According to RPBE//rev-vdW-DF2, the bond-breaking step MoOCl$_4$* → MoOCl$_3$* + Cl* on chlorine-precovered molybdenum (110), 8.0 Cl nm⁻² (1.12 nm² cell) (remark: the layer rearranges into a higher form than its reference, and a lower one may exist; only an estimate, as no saddle converged; it binds differently on the clean surface; the clean surface's value is doubtful; the top lies below the separated reactants or products) has a transition-state destabilization relative to the clean surface, both energies referenced to the gas (positive = less stable) of 3.80 eV.
At the optB88-vdW//rev-vdW-DF2 level, the reaction Ru(dmbd)(CO)3* + O* → Ru(CH3C(CH)C(CH2)CH3)(CO)3* + OH* on Ru(0001) precovered with 5.0 O per nm² (1.59 nm² cell, dmbd: 2,3-dimethylbutadiene) (remark: the same calculation in rev-vdW-DF2 missed its lab check on clean surfaces' barriers; the clean surface's cell may differ in width) shows a transition-state destabilization relative to the clean surface, both energies referenced to the gas (positive = less stable) of 0.87 eV.
At the rev-vdW-DF2 level, the bond-breaking step CO$_2$* → CO* + O* on oxygen-precovered rhodium (211), 15.0 O nm⁻² (1.07 nm² cell) (remark: this method missed its lab check on clean surfaces' barriers; the barrier may be too high, as the path starts above the reactants' lowest state; the layer rearranges into a higher form than its reference, and a lower one may exist; the search may have missed a lower arrangement of the layer; it binds differently on the clean surface) shows a transition-state destabilization relative to the clean surface, both energies referenced to the gas (positive = less stable) of 2.35 eV.
According to RPBE//rev-vdW-DF2, the reaction Ni(CH2CHCH2)(Cp)* → Ni(CH2CHCH)(Cp)* + H* on Ni/Si-terminated NiSi(111) precovered with 2.6 Si per nm² (1.16 nm² cell) (remark: the clean surface was searched harder than the layer; it binds differently on the clean surface) has a transition-state destabilization relative to the clean surface, both energies referenced to the gas (positive = less stable) of -0.16 eV.
According to optB88-vdW//rev-vdW-DF2, the reaction Ir(EtCp)(chd)* → Ir(cyclo[C(CHCH3)CHCHCHCH])(chd)* + H* on Ir(111) precovered with 5.0 O per nm² (1.61 nm² cell, chd: 1,3-cyclohexadiene) (remark: the same calculation in rev-vdW-DF2 missed its lab check on clean surfaces' barriers) has a transition-state destabilization relative to the clean surface, both energies referenced to the gas (positive = less stable) of -0.02 eV.
At the r2SCAN+rVV10//rev-vdW-DF2 level, the reaction H2* → 2 H* on Si-terminated tetragonal MoSi2(112) precovered with 3.2 CH per nm² (1.24 nm² cell) (remark: the same calculation in rev-vdW-DF2 missed its lab check on clean surfaces' barriers; the surface itself rearranges; it binds differently on the clean surface) shows a transition-state destabilization relative to the clean surface, both energies referenced to the gas (positive = less stable) of -0.13 eV.
According to r2SCAN+rVV10//rev-vdW-DF2, the breakdown of surface-bound Al(C$_2$H$_5$)$_3$ to adsorbed Al(C$_2$H$_5$)$_2$ and C$_2$H$_5$ fragments on Al-terminated θ-CuAl$_2$(001) already covered by 2.2 × 10¹⁴ acac ligands/cm² (1.83 nm² cell, acac: acetylacetonate) (remark: the same calculation in rev-vdW-DF2 missed its lab check on clean surfaces' barriers; the layer has a lower arrangement that the search missed; the surface itself rearranges; the layer rearranges into a higher form than its reference, and a lower one may exist; only an estimate, as no saddle converged; it binds differently on the clean surface; the clean surface's cell may differ in width) has a transition-state destabilization relative to the clean surface, both energies referenced to the gas (positive = less stable) of 0.82 eV.
According to r2SCAN+rVV10//rev-vdW-DF2, Si$_3$H$_8$* dissociation to SiH$_3$SiHSiH$_3$* + H* over Cl-precovered (10.3 nm⁻²), Si-terminated C54-TiSi$_2$(111) (1.36 nm² cell) (remark: the same calculation in rev-vdW-DF2 missed its lab check on clean surfaces' barriers; the layer has a lower arrangement that the search missed; the surface itself rearranges; counts from the reactant's rearranged layer; the top may be too high, as its layer is in a higher form than the reactant's; may include a further rebuilding of the surface; the clean surface was searched harder than the layer; it binds differently on the clean surface; the clean surface's value is doubtful) has a transition-state destabilization relative to the clean surface, both energies referenced to the gas (positive = less stable) of 2.65 eV.
According to RPBE//rev-vdW-DF2, the reaction Ni(Me-amd)2* → Ni(Me-amd)* + Me-amd* on Al/Ni-terminated NiAl(110) precovered with 4.9 CN per nm² (1.64 nm² cell, Me-amd: N,N'-dimethylacetamidinate) (remark: the saddle has no imaginary mode on a rigid slab; the barrier may be too low, as DFT didn't follow the whole path; it binds differently on the clean surface; the clean surface's cell may differ in width) has a transition-state destabilization relative to the clean surface, both energies referenced to the gas (positive = less stable) of 0.47 eV.
According to RPBE//rev-vdW-DF2, the reaction SiH3Cl* → SiH2Cl* + H* on Si-terminated CoSi2(111) precovered with 5.4 SiCl per nm² (1.12 nm² cell) (remark: DFT didn't follow the whole path; the clean surface's value is doubtful) has a transition-state destabilization relative to the clean surface, both energies referenced to the gas (positive = less stable) of 0.58 eV.